DFT results

[r2SCAN] periclase (MgO), Hf substitutional on Mg, N↑ − N↓ equivalent to 0 μB at q = +2 and 1 μB at q = +1 (remark: from an extrapolated curve; such values missed their lab check): lattice relaxation energy in charge state +1, starting from the relaxed structure of charge state +2 = 1.27 eV, HR factor, q = +1, starting at the q = +2 geometry = 16